- glassy InGaZnO4, O atom (of a hydroxyl; neighbours Ga at 1.96 Å (which has 4 O), Zn at 2.03 Å (4 O), In at 2.48 Å (5 O); H at 0.983 Å; 0.98 Å from the defect) at interstitial H (charge -1; as a hydroxyl; nearest metals Zn at 2.3 Å, Ga at 2.4 Å, Zn at 2.6 Å, Ga at 2.7 Å and Zn at 2.7 Å): LAK ΔSCF on r²SCAN geometries (remark: a learned potential made the glass; the structure isn't a minimum in HSE06; it may ionize in a larger cell; metals trap two of the electrons, and in HSE06 such forms are almost never as stable as charge +1; includes a lasting rearrangement of the glass; without the cell's charged background, about 0.2 eV higher per unit of positive charge) O 1s core-level binding energy shift relative to the O average in the defect-free film 1.72 eV